{"compound": "NiMn2SnO6", "space_group": "R3", "system": "+3% biaxial strain in the (0001) plane, other dimensions held", "method": "MS2", "calculated E_gap [eV]": 0.2}
{"compound": "CoSb2Te4", "system": "sheet, +1.5% biaxial strain in its plane", "method": "DFT-PBE", "mean distance to the closest neighbouring atom [Å]": 2.865, "height difference Δz between the highest and lowest atoms [Å]": 10.30, "shortest Sb nearest-neighbour distance [Å]": 2.977, "longest center-to-vertex distance in the Sb coordination polyhedron [Å]": 3.234}
{"compound": "Fe5Si3", "space_group": "P63/mcm, No. 193", "system": "under biaxial strain of +2% in the (0001) plane", "method": "DFT-PBE", "length of lattice vector a [Å]": 6.837, "lattice parameter c [Å]": 4.637, "density [g/cm³]": 6.430, "mean distance to the closest neighbouring atom [Å]": 2.345, "shortest Fe nearest-neighbour distance [Å]": 2.319, "longest center-to-vertex distance in the Fe coordination polyhedron [Å]": 2.894, "experimental value": "unstrained Fe5Si3 (D8_8, P63/mcm): a = 6.73, c = 4.7 Å; unstrained Fe5Si3 (P63/mcm): density = 6.474 g/cm³ (X-ray)"}
{"compound": "ScGa3O6", "space_group": "Cm", "system": "+2% biaxial strain in the (001) plane", "method": "DFT (LDA)", "calculated direct band gap [eV]": 2.541}